DFT results

| Formula | Space group | Case | Functional | d_Er–O (3 nearest O) [angstrom] | Er–O stretching force constant for the 3 nearest O neighbors [eV/Å²] | Interatomic distance r between Er and its 4th–6th closest O atoms [angstrom] | Radial spring constant between erbium and the 4th to 6th closest oxygen atoms [eV/Å²] |
|---|---|---|---|---|---|---|---|
| ZnInGaO4 | R3m | Er on In's site, ordered model, neutral | r2SCAN meta-GGA | 2.23 | 4.5 | 2.27 | 3.0 |